* SnZn2Ag2 [P4/mbm, No. 127], (101) surface plane, 10.7 Å thick film: PBEsol E_surf 0.81 J/m²
* InZn2Y8 [C2/m, No. 12], (110) surface plane, 9.6 Å thick film: HSE06 (remark: doubtful: it includes the strain energy of another functional's geometry) E_surf 1.08 J/m²